amorphous 66SnO₂-27SiO₂-7ZnO (mol%); r²SCAN+rVV10 (remark: a learned potential made the glass); ρ 5.27 g/cm³
amorphous 50SiO₂-31MgO-14.9Al₂O₃-4.2Ta₂O₅ (mol%); a learned potential; ρ 3.047 g/cm³; atomic density (N) 76.084 atoms/nm³; mean coordination of the cations 4.386